Simulation summary

compound; space group; case; method; V/N [Å³/atom]
monoclinic In8P3As5; Pm; -2% biaxial strain in the (001) plane; DFT-PBEsol; 26.4